Calculations on Cu at the Σ3 (111)[1-10] symmetric tilt grain boundary in fcc Rh (one solute atom per 0.75 nm²) with r2SCAN (remark: this method missed its lab check) yield a ΔE_seg for the most stable segregation site, bulk Rh substitutional reference (negative = attractive) of -0.11 eV.